First-principles data

NbRh, (001) film, ~11 Å thick | HSE06 | work function: 4.30 eV
HfTiNi2Si2(11-20) surface [No. 160], slab thickness = 7.9 Å | LDA | conduction band minimum below the vacuum level: 4.21 eV
La2Ni3AlGe4 [No. 115], substitutional gallium impurity at the germanium site (site 1 of 3), 25% Ga substitution | HSE06 | average DOS within approximately ±0.4 eV of the Fermi level: 0.339 states/eV per atom
Al4S4TeSe [No. 8] | SevenNet-l3i5+D3(BJ) (machine-learned potential) | formation enthalpy: -0.94 eV/atom